First-principles data

Formula & Space group & Case & Functional & Curie–Weiss temperature ΘCW from exchange parameters fitted to magnetic orderings [K] \\
\hline
MnTl₂GeTe₄ & I4̄2m & transition: either & r2SCAN+rVV10 fit to orders & -129 \\